First-principles data

When a GaAlNP(11-20) slab [P3m1, trigonal] (film thickness 3.5 Å) is calculated with PBEsol, the valence band maximum below the vacuum level is 5.7 eV. When an ordered InP₀.₅As₀.₅(11-20) slab [R3m, rhombohedral] (film thickness 10.7 Å) is calculated with PBE, the valence band maximum below the vacuum level is 5.0 eV. We ran PBE+D3 on a rutile-type silicon dioxide(110) slab (film thickness 14.8 Å) and found that its valence band maximum below the vacuum level is 7.7 eV. When SiO2 (amorphous) is measured, the ionisation energy is 9.4 eV. We ran r2SCAN+D3(BJ) on a 2D slab of ordered HfS₁.₅Se₀.₅ [Cm, monoclinic] (layer count 1) and found that its valence band maximum below the vacuum level is 6.4 eV.